{"formula": "PdNi6", "sg": "I4/mmm", "case": "Au substituting for Pd, 1 in 5", "xc": "r²SCAN", "DOS near E_F (about ±0.4 eV) [states/eV per atom]": 1.191, "spin polarization near E_F [%]": -73.99, "net μ_spin per cell [μ_B]": 23.67, "highest spin moment of any atom [μ_B]": 0.836}
{"formula": "Y₈Ge₅Te", "sg": "I4̄", "case": "Pb_Ge defect (site 1 of 2), substitution level 1/10", "xc": "PBEsol", "substitution energy [eV]": 0.89}
{"formula": "MoTa₃", "sg": "Immm", "case": "V_Ta (q = 0) defect (site 1 of 2), 36 atoms/cell", "xc": "PBEsol", "DOS near E_F (about ±0.4 eV) [states/eV per atom]": 1.026}
{"formula": "Al₃Zn₃Zr₂", "sg": "Pmmm", "case": "Sc_Zr defect, substitution level 1/8", "xc": "r²SCAN", "remark": "doubtful", "substitution energy [eV]": 0.23}
{"formula": "Mo₄W₃Ta₄", "sg": "C2/m", "case": "Ta_Mo (q = 0) defect (next to 3 Mo, 2 Ta and 3 W), 44 atoms/cell", "xc": "r²SCAN", "average displacement of first-nearest-neighbor atoms away from the defect site [angstrom]": 0.023, "greatest distance moved by any host atom [angstrom]": 0.032}
{"formula": "Al₄PdPt₃Sr₂", "sg": "P4̄m2", "case": "V_Pt (q = 0) defect (4-fold site), 30 atoms/cell", "xc": "r²SCAN", "DOS near E_F (about ±0.4 eV) [states/eV per atom]": 0.453}
{"formula": "InSn2Sb", "sg": "I-42d", "case": "(110) surface, 9.3 Å film", "xc": "mBEEF", "remark": "doubtful: it includes the strain energy of another functional's geometry", "surface energy [J/m2]": 0.52}
{"formula": "K₂P₃", "sg": "Fmmm", "case": "Pᵢ (q = 0) defect, 30 atoms/cell", "xc": "LDA", "remark": "doubtful", "net μ_spin per cell [μ_B]": 0.102, "highest spin moment of any atom [μ_B]": 0.026}
{"formula": "CaMg2AsP", "sg": "Cmmm", "xc": "TPSS", "remark": "doubtful", "hole effective mass (harmonic mean over directions) [m0]": 0.420}
{"formula": "K₂N₂O₅", "sg": "P1", "case": "Se_O defect (site 2 of 5), substitution level 1/20", "xc": "HISS", "theoretical largest spacing between adjacent energy levels near the Fermi level [eV]": 3.756, "theoretical E_LUMO − E_HOMO [eV]": 3.756}
{"formula": "ordered Mg₀.₃₇₅Cd₀.₅Zn₀.₁₂₅O", "sg": "Pmm2", "xc": "MACE-MPA-0 (machine-learned potential)", "bulk elastic modulus [GPa]": 135}
{"formula": "Ni₃ZrS₃", "sg": "R3̄", "case": "Al_Ni defect, substitution level 1/12", "xc": "vdW-DF", "DOS near E_F (about ±0.4 eV) [states/eV per atom]": 0.620, "spin polarization near E_F [%]": -9.49, "net μ_spin per cell [μ_B]": 1.899, "highest spin moment of any atom [μ_B]": 0.292}